{"formula": "InGa3B2N6", "sg": "P3m1", "xc": "SCAN", "remark": "doubtful: it includes the strain energy of another functional's geometry", "formation energy [eV atom⁻¹]": -0.27}
{"formula": "orthorhombic Ag₁₁CuSn₄", "sg": "Fmm2", "xc": "PBE", "formation energy [eV atom⁻¹]": -0.01}
{"formula": "Ru2Ir", "sg": "C2/c", "xc": "optB88-vdW", "formation energy [eV atom⁻¹]": -0.05}
{"formula": "monoclinic ZrPt₂SnS₈", "sg": "P2", "xc": "rev-vdW-DF2", "formation energy [eV atom⁻¹]": -0.76}
{"formula": "SrCuP", "sg": "P63/mmc", "xc": "PET-OMAD-S (machine-learned potential)", "formation energy [eV atom⁻¹]": -0.85}
{"formula": "orthorhombic AlGaAs₂", "sg": "Ima2", "xc": "PBE+D3(BJ)", "remark": "doubtful: it includes the strain energy of another functional's geometry", "formation energy [eV atom⁻¹]": -0.35}
{"formula": "cubic Mo₆AgPt", "sg": "Pm3̄", "xc": "revPBE", "formation energy [eV atom⁻¹]": 0.14}
{"formula": "orthorhombic Ni₃Ag₃Sn₂", "sg": "Pmm2", "xc": "PBEsol", "formation energy [eV atom⁻¹]": 0.02}
{"formula": "hexagonal Ru₄GeSi", "sg": "P6̄m2", "xc": "LDA", "remark": "doubtful: it includes the strain energy of another functional's geometry", "formation energy [eV atom⁻¹]": -0.02}
{"formula": "SbB2P3", "sg": "P3m1", "xc": "r2SCAN", "remark": "doubtful: it includes the strain energy of another functional's geometry", "formation energy [eV atom⁻¹]": -0.08}
{"formula": "PdAs2", "sg": "C2/c", "xc": "r2SCAN", "remark": "doubtful: it includes the strain energy of another functional's geometry", "formation energy [eV atom⁻¹]": -0.34}
{"formula": "cubic Pt₄In₅Ga₃", "sg": "P4̄3m", "xc": "MACE-MPA-0 (machine-learned potential)", "formation energy [eV atom⁻¹]": -0.50}
{"formula": "hexagonal LiAg₃", "sg": "P6₃/mmc", "xc": "PBE", "formation energy [eV atom⁻¹]": -0.15}
{"formula": "orthorhombic Sr₂MnVO₅", "sg": "Ima2", "xc": "PBE+U", "formation energy [eV atom⁻¹]": -2.72}
{"formula": "WRe3Se2Te6", "sg": "P3m1", "xc": "optB88-vdW", "remark": "doubtful: it includes the strain energy of another functional's geometry", "formation energy [eV atom⁻¹]": 0.15}
{"formula": "tetragonal tungsten trioxide", "sg": "P4/ncc", "xc": "LAK", "remark": "doubtful: it includes the strain energy of another functional's geometry", "formation energy [eV atom⁻¹]": -2.40, "lab value": "WO3 (P21/c): formation enthalpy = -201.45 kcal/mol (298 K, yellow form)"}
{"formula": "hexagonal Cs₅NaSe₃", "sg": "P6̄2m", "xc": "r2SCAN", "remark": "doubtful: it includes the strain energy of another functional's geometry", "formation energy [eV atom⁻¹]": -1.15}
{"formula": "monoclinic Mg₅CuO₆", "sg": "C2/m", "xc": "PBE", "formation energy [eV atom⁻¹]": -2.32}
{"formula": "monoclinic Ni₃Pd₃Sn₂", "sg": "Pm", "xc": "PBE", "formation energy [eV atom⁻¹]": -0.29}
{"formula": "orthorhombic Hg₄SSeTe₂", "sg": "Pmm2", "xc": "PBE", "formation energy [eV atom⁻¹]": -0.01}
{"formula": "WVS2Se2", "sg": "P3m1", "xc": "vdW-DF-cx", "remark": "doubtful: it includes the strain energy of another functional's geometry", "formation energy [eV atom⁻¹]": -0.84}
{"formula": "WC-type NbN", "sg": "P-6m2", "xc": "PBE", "formation energy [eV atom⁻¹]": -1.14, "lab value": "NbN (hexagonal): formation enthalpy = -55.9 kcal/mol (298 K)"}
{"formula": "orthorhombic MoP (molybdenum phosphide)", "sg": "Pnma", "xc": "LDA", "formation energy [eV atom⁻¹]": -0.70}
{"formula": "NbMoSe₄", "case": "sheet", "xc": "r2SCAN", "remark": "doubtful: it includes the strain energy of another functional's geometry", "formation energy [eV atom⁻¹]": -0.83}
{"formula": "tetragonal LiMg₆InO₈", "sg": "P4/mmm", "xc": "r2SCAN+rVV10", "remark": "doubtful: it includes the strain energy of another functional's geometry", "formation energy [eV atom⁻¹]": -2.76}
{"formula": "tetragonal Sc₃GaN₄", "sg": "P4/mmm", "xc": "SevenNet-0 (machine-learned potential)", "formation energy [eV atom⁻¹]": -1.50}
{"formula": "tetragonal HoNi₉Si₄", "sg": "I4/mcm", "xc": "PBE", "formation energy [eV atom⁻¹]": -0.58}
{"formula": "orthorhombic BAl₂P₂As", "sg": "Imm2", "xc": "PBE", "remark": "doubtful: it includes the strain energy of another functional's geometry", "formation energy [eV atom⁻¹]": -0.29}
{"formula": "trigonal NbMoS₃Se", "sg": "P3m1", "xc": "PBE+D3(BJ)", "formation energy [eV atom⁻¹]": -1.01}
{"formula": "orthorhombic GaB₇N₄As₄", "sg": "Pmm2", "xc": "PET-OMat-S (machine-learned potential)", "remark": "doubtful: it includes the strain energy of another functional's geometry", "formation energy [eV atom⁻¹]": -0.04}
{"formula": "orthorhombic SnSiGe₂", "sg": "Pmm2", "xc": "PBE", "formation energy [eV atom⁻¹]": 0.09}
{"formula": "Cu2PbP2Cl2", "sg": "Fmm2", "xc": "TPSS", "remark": "doubtful: it includes the strain energy of another functional's geometry", "formation energy [eV atom⁻¹]": -0.16}